First-principles data

Compound & System & Functional & Result \\
\hline
gas-phase ligand transfer Ti(CH$_{3}$CH(CH$_{3}$)O)4 + Al(CH$_{3}$)$_{3}$ -> Ti(CH$_{3}$CH(CH$_{3}$)O)3(CH$_{3}$) + Al(CH$_{3}$CH(CH$_{3}$)O)(CH$_{3}$)$_{2}$ & - & ωB97X-D3(BJ) & r(Ti–O) of the reacting bond in the first reactant 1.80 angstrom; Mayer's bond order for the reacting titanium-oxygen bond in the first-listed reactant 0.97; first reactant's Hirshfeld charge on titanium 0.60 e; length of the reacting Al–C bond in the second reactant 1.96 angstrom; Al–C Mayer bond order in the second reactant (reacting bond) 1.05; Al Hirshfeld charge (reactant 2) 0.59 e \\
the gas-phase protolysis TiI4 + CH3CH2OH → Ti(CH3CH2O)I3 + HI & - & ωB97X-D3(BJ) & r_Ti–O (new bond in product 1) 1.71 angstrom; Mayer bond order of the first product's new titanium–oxygen bond 1.21; charge on Ti in the first product from Hirshfeld population analysis 0.30 e; new H–I bond length in the second product 1.61 angstrom; Mayer bond order of the new H-I bond in the second product 0.99 \\
intermediate (INT) along the aqueous-phase pathway for Ti–O bond breaking by F⁻ in the Ti(OH)$_{3}$-OTi(OH)$_{3}$ cluster model of TiO$_{2}$ & 2 further explicit waters, etchant at 1 mol/L, a path on which the metal first binds the new group; at this point: with the bond whole and a new group other than water on the metal & B3LYP-D4/C-PCM & Ti–O(leaving group) distance 1.776 angstrom; d(Ti–F) of the new bond 1.852 angstrom; entering group–reaction centre–leaving group bond angle 100 degrees \\
third transition state in the aqueous cleavage of the Ti-O bond of Ti(OH)3-OSi(OH)3 (a cluster model of a silicate of Ti) by H2O2 (keeping its O-O bond) & 3 further explicit waters, etchant at 1 mol/L, a path on which the metal first binds the new group; at this point: H transfer & B3LYP-D4/C-PCM & Ti–O(leaving group) distance 1.893 angstrom; imag. freq. (abs. value) 406 cm⁻¹ \\